{"compound": "Mg3CrH7", "space_group": "Cmcm", "method": "HSE06 hybrid DFT", "sizes of the largest moments within atomic spheres (Cr) [μB]": 0.68}
{"compound": "AcCrUO6", "space_group": "P-31c", "method": "HSE06 hybrid DFT", "sizes of the largest moments within atomic spheres (Cr) [μB]": 2.44}
{"compound": "In(O2)F4", "space_group": "C2/m", "method": "HSE06 hybrid DFT", "sizes of the largest moments within atomic spheres (O) [μB]": 0.28}
{"compound": "CH7ClCuN2O6", "space_group": "Pnma", "method": "HSE06 hybrid DFT", "sizes of the largest moments within atomic spheres (Cu) [μB]": 0.73}